Simulation summary

Nb3Mo2Rh in P4/mmm by r2SCAN -> reflectance at 450 nm 57 %, reflectance at 550 nm 68 %, reflectance at 633 nm 71 %, reflectance at 650 nm 71 %
Ca5Pb3 intermetallic in P6_3/mcm by r2SCAN -> reflectance at 450 nm 48 %, reflectance at 550 nm 46 %, reflectance at 633 nm 46 %, reflectance at 650 nm 46 %
molybdenum aluminum boride Mo3AlB4 in Pmmm by r2SCAN -> reflectance at 450 nm 54 %, reflectance at 550 nm 54 %, reflectance at 633 nm 55 %, reflectance at 650 nm 54 %
titanium indium antimonide Ti5InSb2 in I4/mcm by r2SCAN -> reflectance at 450 nm 41 %, reflectance at 550 nm 45 %, reflectance at 633 nm 48 %, reflectance at 650 nm 49 %
Ca2ScRh4Sb3 in P-4m2 by r2SCAN -> reflectance at 450 nm 45 %, reflectance at 550 nm 43 %, reflectance at 633 nm 49 %, reflectance at 650 nm 49 %
Sc2NiAl3 intermetallic in P6_3/mmc by r2SCAN -> reflectance at 450 nm 49 %, reflectance at 550 nm 55 %, reflectance at 633 nm 55 %, reflectance at 650 nm 54 %
TaRu4Ga3 intermetallic in I4/mmm by r2SCAN -> reflectance at 450 nm 49 %, reflectance at 550 nm 43 %, reflectance at 633 nm 45 %, reflectance at 650 nm 45 %
strontium ruthenium iridium phosphide SrRuIrP2 in I-4m2 by r2SCAN -> reflectance at 450 nm 36 %, reflectance at 550 nm 42 %, reflectance at 633 nm 46 %, reflectance at 650 nm 48 %